Task: estimate the PET-OMat-S (machine-learned potential) result for the neutral B(i) defect in Au2CuTe4 (#12) (28-atom cell, from the pure elements).
Answer: defect formation enthalpy ΔH_f 2.00 eV

Q: What does r²SCAN give for a (11-20)-oriented surface of AgMg7Pd2 (#156) (9.2 Å film)?
A: The work function φ is 3.60 eV.

Task: estimate the r²SCAN result for the neutral V(Al) defect (next to 5 Al, 5 Co and 4 Ru) in Al3Co3CuRu (#99) (32-atom cell, from the pure elements).
Answer: defect formation enthalpy ΔH_f 3.90 eV

Q: What does HSE06@PBE give for a (010)-oriented surface of hafnium germanate (#65) (9.9 Å film)?
A: The calculated energy band gap is 2.71 eV.

Task: estimate the HSE06 result for the (100) surface of Cd3Zn2Se2Te3 (Imm2) (6.5 Å film).
Answer: IP 5.68 eV

Task: estimate the r²SCAN result for Hf substituting for Sc in ScAlGe (P4/nmm) (1 in 8).
Answer: substitution energy E_sub 0.32 eV

Q: What does r²SCAN give for CoHf4Zn (#123)?
A: The length of lattice vector a is 3.187 Å, the c is 11.02 Å, the ρ is 12.44 g cm⁻³, the mean nearest-neighbour distance is 2.831 Å and the mean nearest-neighbour (NN) distance of cobalt for a coordination number of 8 is 2.769 Å.

Q: What does PBEsol+U give for ordered Zn0.5Cd0.5SnO3 (#155)?
A: The directionally averaged hole effective mass (harmonic mean) is 1.838 m0.